Calculated properties

binary-encounter-Bethe (BEB) theory on Hartree-Fock orbitals with an ωB97M-V threshold predicts that gaseous HfF2(NMe2) (name: (dimethylamido)difluorohafnium) (remark: not checked against measurements; Hartree-Fock's electronic state may differ from DFT's) has a total electron-impact ionization cross section at 50 eV of 11.8 Å², a total electron-impact ionization cross section at 70 eV of 12.9 Å², a total electron-impact ionization cross section at 100 eV of 13.0 Å², a total electron-impact ionization cross section at 200 eV of 10.9 Å², a total electron-impact ionization cross section at 500 eV of 6.69 Å² and a total electron-impact ionization cross section at 1000 eV of 4.14 Å². binary-encounter-Bethe (BEB) theory on Hartree-Fock orbitals with an ωB97M-V threshold gives gaseous MoH(CO)2 (name: dicarbonylhydridomolybdenum) (remark: not checked against measurements; Hartree-Fock's electronic state may differ from DFT's) a total electron-impact ionization cross section at 50 eV of 10.8 Å², a total electron-impact ionization cross section at 70 eV of 11.6 Å², a total electron-impact ionization cross section at 100 eV of 11.4 Å², a total electron-impact ionization cross section at 200 eV of 9.38 Å², a total electron-impact ionization cross section at 500 eV of 5.68 Å² and a total electron-impact ionization cross section at 1000 eV of 3.49 Å². binary-encounter-Bethe (BEB) theory on Hartree-Fock orbitals with an ωB97M-V threshold predicts that gaseous RhCp (name: (cyclopentadienyl)rhodium) (remark: not checked against measurements; Hartree-Fock's electronic state may differ from DFT's) has a total electron-impact ionization cross section at 50 eV of 16.7 Å², a total electron-impact ionization cross section at 70 eV of 17.5 Å², a total electron-impact ionization cross section at 100 eV of 17.0 Å², a total electron-impact ionization cross section at 200 eV of 13.6 Å², a total electron-impact ionization cross section at 500 eV of 8.05 Å² and a total electron-impact ionization cross section at 1000 eV of 4.90 Å². binary-encounter-Bethe (BEB) theory on Hartree-Fock orbitals with an ωB97M-V threshold gives gaseous Ga(allyl) (name: (allyl)gallium) (remark: not checked against measurements) a total electron-impact ionization cross section at 50 eV of 10.8 Å², a total electron-impact ionization cross section at 70 eV of 11.1 Å², a total electron-impact ionization cross section at 100 eV of 10.7 Å², a total electron-impact ionization cross section at 200 eV of 8.38 Å², a total electron-impact ionization cross section at 500 eV of 5.02 Å² and a total electron-impact ionization cross section at 1000 eV of 3.11 Å².